Calculated properties

compound  space group  theory  result
rhombohedral La2GeS  R-3m  r2SCAN meta-GGA  net moment 0.00 μB per atom
trigonal Rb3Bi2ScO6 (rubidium bismuth scandium oxide)  P-3m1  r2SCAN meta-GGA  shear modulus 28 GPa; Young's modulus 70 GPa